First-principles data

the gas-phase ion-pair formation e⁻ + ZrCl2(OEt) → ZrCl(OEt)⁺ + Cl⁻ + e⁻ by r2SCAN-D4//ωB97X-D3(BJ) (remark: not checked against measurements) -> thermochemical threshold at 0 K 8.14 eV
Ag (Fm-3m), r2SCAN structure by r2SCAN + SOC + Boltzmann transport with a constant mean free path (remark: not checked against measurements) -> orbital contribution to the transverse MR ratio (3-axis avg., B·λ = 100 T·nm) 0.042 %, orbital contribution to the transverse MR ratio (3-axis avg., B·λ = 1000 T·nm) 2.2 %, ordinary (orbital) longitudinal magnetoresistance averaged over three axes at a field–mean-free-path product of 100 T nm 0.082 %, ordinary (orbital) longitudinal magnetoresistance averaged over three axes at a field–mean-free-path product of 1000 T nm 4.2 %
wurtzite GaN with Nd on 16.7% of the cation sites, stress-free, one quasi-random Ga40Nd8N48 cell, uniform polarization reversal through the layered hexagonal structure by DFT-PBEsol (remark: not checked against measurements) -> switching barrier E_b 365.1 meV per formula unit, end-point energy difference of the switching path (final minus initial) at fixed dopant arrangement 6.2 meV per formula unit, c-axis spontaneous polarization, half the polarization change on switching 119.8 μC/cm²
Sn-doped Σ9 (221)[1-10] symmetric tilt grain boundary in bcc Mo, one impurity atom per 0.89 nm² by DFT-r2SCAN (remark: only its sign was checked against measurements) -> Rice-Wang change in cleavage work per impurity atom (negative when embrittling), impurity at its minimum-energy site on either cleaved surface -1.69 eV, change in work of separation per unit area (solute at its most stable site on either fracture surface) -0.30 J/m²
intermediate in the aqueous cleavage of the Si-O bond of SiH3-OH by H3PO4, 3 further explicit waters, etchant at 1 mol/L, associative path; at this point: adduct by B3LYP-D4/C-PCM -> interatomic distance r(Si-O) for the bond to the departing group 2.278 Å
amorphous In-Ga-Zn-O (In:Ga:Zn = 1:3:2), In atom (bonded to 5 O; 2.48 Å from the defect) at an O vacancy (charge 0; the missing O was bonded to 2 In, 1 Ga and 1 Zn; nearest metals In at 1.4 Å, Ga at 1.6 Å, In at 2.5 Å, Zn at 2.6 Å and Ga at 3.7 Å) by HSE06 on r2SCAN geometries (remark: such values missed their lab check, which had only other elements; a learned potential made the glass) -> quadrupole coupling constant C_Q of ¹¹⁵In 429 MHz
low-density non-crystalline InGaZnO4 (mass density 4.75 g/cm³), Ga atom (neighbours O at 1.82, 1.84, 1.88 and 1.89 Å; nearest metal In at 2.79 Å; 4.7 Å from the defect) at an O vacancy (charge +1; the missing O was bonded to 3 In and 1 Ga; nearest metals In at 2.0 Å, In at 2.3 Å, In at 2.5 Å, Ga at 2.7 Å and Zn at 3.5 Å) by DFT-r2SCAN (remark: a learned potential made the glass; this form is never the stable one in HSE06) -> s-orbital spin population in the atom's PAW sphere 0.004 electrons, p contribution to the atom's net spin in its projector augmented-wave (PAW) sphere 0.003 electrons, d-orbital spin population in the atom's PAW sphere 0.001 electrons
NH2/NH-terminated β-Si3N4(0001) (6.0 NH2 nm⁻², 6.0 NH nm⁻²), reaction N-H* + N-Hf(NEtMe)3* → (N)2Hf(NEtMe)2* + HNEtMe (later ligand exchange; following N-H* + Hf(NEtMe)4 → N-Hf(NEtMe)3* + HNEtMe; the grafted Hf is bonded to one NH and one NH2 of the surface), 1.50 nm² slab cell by r2SCAN+rVV10 -> R(H-N) in the transition-state geometry, new bond 1.34 Å, transition-state interatomic distance of the N–H bond broken in the reaction 1.26 Å, transition-state interatomic distance of the Hf–N bond broken in the reaction 2.37 Å, lower-bound estimate of the transition structure's imaginary frequency 1161 1/cm
the reaction SiHI3* → SiI3* + H* on Si-terminated CoSi2(111) by harmonic transition-state theory on RPBE//rev-vdW-DF2 (remark: the saddle is mainly another motion than the bond's breaking; the reactant is unbound in this method, so this means little) -> log10 k_fwd (s⁻¹) at 200 °C 8.8, log10 k_fwd (s⁻¹) at 300 °C 9.5, log10 k_fwd (s⁻¹) at 400 °C 10.0
ordered Hf0.5Zr0.5O2 (Cmmm), Al replacing Hf (Al(Hf)), atoms exchanged with reservoirs of the pure elements by DFT-HSE06 (remark: a hybrid suits this metal reservoir poorly; not checked against measurements) -> defect formation energy E^f for a mid-gap Fermi level 3.31 eV, preferred defect charge q with the electron chemical potential at mid-gap -1 e, E_f(q = -1, E_F = E_VBM) 5.97 eV
ZrB2 (P6/mmm), AlB2-type structure, in shear on (10-11) along [-12-10], other stresses relaxed by DFT-r2SCAN -> volumetric strain at a shear strain of 29.8% 13.9 %
cubic BN, Zn in an interstitial position (Zn(i)), q = +2, n_def = 1 × 10²⁰ cm⁻³, no scattering by free carriers by r2SCAN + T-matrix and Boltzmann transport (remark: this method missed its lab check on dopants that give free carriers; the defect's scattering is probably a little low) -> lattice thermal conductivity κ_L at 300 K with the defect modeled as a massless force-constant perturbation 380 W/(m·K)
bare Cu(111), reaction Hf(NEtMe)4 → C12H31HfN4* + H* (by C-H scission; Hf(NEtMe)4 = tetrakis(ethylmethylamido)hafnium) at a full inhibitor layer of ethanol (bound by EtOH → C2H5O* + ½ H2; 4.7 per nm²), 1.48 nm² cell, gas at 10 Pa by transition-state theory on r2SCAN+rVV10 (remark: not checked against measurements; an unconfirmed saddle; the inhibitors move aside, over an unknown barrier; with estimated vibrations) -> log10 of the prefactor of the reaction from the adsorbed state in s⁻¹ at 250 °C 12.4, log10 of the forward rate constant from the adsorbed state (s⁻¹) at 250 °C -1.8
N–Hf pair (neutral atoms, isolated), lowest electronic state found, unrestricted calculation by scalar-relativistic r2SCAN -> net number of unpaired spins at a separation of 0.5 Å 3, net number of unpaired spins at a separation of 0.6 Å 3, net number of unpaired spins at a separation of 0.7 Å 3, net number of unpaired spins at a separation of 0.8 Å 3, net number of unpaired spins at a separation of 1 Å 1, net number of unpaired spins at a separation of 1.1 Å 1
cleavage of the Ga–As bond by aqueous OH⁻ in the Ga(OH)2(H2O)-AsH2 cluster model of GaAs, no further explicit waters, etchant at 1 mol/L, hydrolysis by ωB97M-V/SMD//B3LYP-D4 (remark: this method missed its lab check; the metal has fewer neighbors than in many solids, so may react far more easily than its film; the metal may hold too few waters; with so few waters the separated reactants lie too high, so the etchant seems too reactive; ωB97M-V's barriers on metals are below measured ones) -> gas-phase electronic contribution to the activation free energy at 25 °C 100.3 kJ/mol, implicit-solvent correction to the activation free energy at 25 °C -9.5 kJ/mol, ΔZPE term of the free-energy barrier ΔG‡ at 25 °C -3.5 kJ/mol, ΔH‡_thermal (25 °C, excl. ZPE) -0.7 kJ/mol, entropic contribution (−TΔS‡) to the Gibbs free energy of activation at 25 °C 1.8 kJ/mol
a 3-atom Ni cluster on monolayer MoSe2, lowest heaped or upright form by r2SCAN+rVV10 -> d_min(Ni-Ni) in the cluster 2.32 Å, shortest adsorbate–Se(surface) distance 2.20 Å, overall charge state of the cluster from Bader charge analysis 0.41 e, net spin magnetization of the cluster by Hirshfeld partitioning 2.0 μ_B, adhesion energy of the cluster to the support, without cluster relaxation energy (positive = attractive) 4.25 eV
alpha-Ge, substitutional Ir dopant (Ir(Ge)), at the measured lattice, charge +1, atom: Ge with 1 Ir at 2.38 Å and 3 Ge at 2.48 Å, 2.4 Å from the defect by PBEsol ΔSCF on r2SCAN geometries (remark: such values missed their lab check; one k-point can split like atoms by about 0.3 eV; less sure, as charge may have moved towards the hole) -> Ge 2p core-electron binding energy shift (ΔCEBE) relative to the pristine lattice 0.06 eV
cluster of 5 gold atoms on the ruthenium (0001) surface with a quarter monolayer of oxygen ordered (2×2) in hcp hollow sites, lowest-lying isomer found, unreacted with the support by RPBE (remark: the same calculation in r2SCAN+rVV10 missed its lab check; a larger cell may hold a lower, longer shape) -> per-atom dissociation energy of the supported cluster into isolated adatoms 0.06 eV, E_detach (one atom to an isolated adatom) -0.05 eV, ΔE per atom relative to bulk metal 0.26 eV, cluster binding energy per atom with respect to atoms in vacuum (> 0 if bound) 2.20 eV, ΔE of fission into supported clusters of size 3 and 2 0.12 eV
(100) surface of β-ZrF4, reaction Zr* + F* + Hacac(g) → Zr(acac)* + HF(g) at a top Zr atom (originally bonded to 6 F), lateral cell area of 1.54 nm² by RPBE//r2SCAN+rVV10 (remark: not checked against measurements) -> energy change on ligand uptake 0.03 eV
missing oxygen atom in amorphous In-Ga-Zn oxide with In, Ga and Zn in the atomic ratio 2:1:1, 171-atom model no. 2, E_F = E_CBM, chemical potential from ½O2 by DD-PBE0 (remark: a learned potential made the glass; not checked against measurements) -> formation energy at the most stable site in charge state 0 2.61 eV
CH2I⁺ formation from gas-phase CH2I2 (e⁻ + CH2I2 → CH2I⁺ + I + 2e⁻) by r2SCAN-D4//ωB97X-D3(BJ) -> thermochemical threshold at 0 K 10.50 eV
rutile TiO2, Hf replacing Ti (Hf(Ti)), charge 0, atom: Ti with 6 O at 1.92 to 2.01 Å, 3.0 Å from the defect by PBEsol ΔSCF on r2SCAN geometries (remark: such values missed their lab check, which had only other elements) -> Ti 2p core-electron binding energy shift (ΔCEBE) relative to the pristine lattice -0.07 eV
ZrO2 in the antipolar Pbca structure with a cation-site C doping level of 12.5%, stress-free, Zr28C4O64 SQS supercell, one configuration by r2SCAN+rVV10 (remark: not checked against measurements) -> computed band gap (counting any defect levels) 3.63 eV
Ar–V pair (neutral atoms, isolated), lowest electronic state found, relative to the separated-atom limit by scalar-relativistic MP2 (remark: not checked against measurements) -> interatomic potential at 1.8 Å 3.579 eV, interatomic potential at 2 Å 1.522 eV, interatomic potential at 2.2 Å 0.633 eV, interatomic potential at 2.4 Å 0.271 eV, interatomic potential at 2.6 Å 0.127 eV, interatomic potential at 2.8 Å 0.068 eV
α-Ga2O3 (R-3c), C replacing Ga (C(Ga)), relaxed off-site C configuration, +1 charge state by DFT-r2SCAN -> distance of the carbon atom from its nominal lattice position 0.85 Å
SiF4 on TiN(111) with θ(O) = 1 ML in the next N lattice positions and θ(H) = 1/3 ML on top of the O, molecular adsorption, coverage 1.08 nm⁻² by r2SCAN+rVV10 (remark: an idealized termination) -> O-H(surf)···F hydrogen bond length (shortest, H···F) 2.02 Å, largest change in d(Si–F) from the free to the adsorbed molecule 0.005 Å
diamond cubic Si (Fd-3m), B on Si's site next to interstitial C, charge -1, atom: Si with 1 B at 2.03 Å and 3 Si at 2.34 to 2.39 Å, 2.0 Å from the defect by r2SCAN ΔSCF (remark: such values missed their lab check; one k-point can split like atoms by about 0.3 eV; the frozen core may make Si's shifts 10 to 20% too large) -> Si 2p core-electron binding energy shift (ΔCEBE) relative to the pristine lattice -0.55 eV, initial-state contribution to the Si 2p core-level shift relative to the perfect crystal -0.55 eV, final-state term of the Si 2p CLS (referenced to the defect-free bulk) 0.00 eV
amorphous HfO2 with 6.7 OH per nm², H2 adsorbed on a full inhibitor layer of aniline (bound by aniline + OH* → C6H6N* + H2O; 4.2 per nm²), 1.19 nm² cell by r2SCAN+rVV10 (remark: this method missed its lab check on layers' densities and losses; one patch of a glass that a learned potential made) -> adsorption energy for molecular (undissociated) adsorption, negative if favorable -0.07 eV
electron-induced dipolar dissociation (DD) of an isolated ZnCl molecule into Zn⁺ and Cl⁻ by CCSD(T)//ωB97X-D3(BJ) (remark: not checked against measurements) -> thermochemical threshold at 0 K 7.96 eV
gaseous SiH3SiH, name: silylsilylene by ωB97M-V//ωB97X-D3(BJ) -> cation energy change on optimisation from the neutral molecule's geometry -0.54 eV, energy of the relaxed anion relative to the anion at the neutral geometry -0.12 eV
the reaction CH2OH* → CHOH* + H* on Ni-terminated δ-Ni2Si(100) (axes b < a < c) by optB88-vdW//rev-vdW-DF2 (remark: not checked against measurements) -> energy of reaction with all species adsorbed separately 0.31 eV
titanium substituted for nickel at the (101) twin boundary in MnP-structured NiSi, substitutional at the most compressed Ni site, one solute per 1.01 nm² by DFT-r2SCAN (remark: not checked against measurements) -> segregation energy relative to a substitutional site in bulk NiSi (negative = favorable segregation) 0.60 eV